Simulation summary

[r2SCAN] tetragonal Fe3B (I-4), (310) facet: E_surf = 2.61 J/m2